Compound & Case & Method & Remark & Harmonic wavenumber [1/cm] \\
\hline
α-cristobalite SiO2(101) surface with 4.9 single silanol groups per nm² & band of the O-H stretch of OH bonded to Hf (the highest in wavenumber of 3 such; one mode per cell) at the reacting site before the step Hf-O-H* + SiMe3(NMe2) → Hf-O-SiMe3* + HNMe2 (earlier: HfCl4 binds at O-H and loses Cl as HCl, then H2O replaces the grafted group's Cl with OH, releasing HCl (three times)), A_cell = 1.6 nm² & rev-vdW-DF2 & such values missed their lab check in r2SCAN+rVV10 & 3804 \\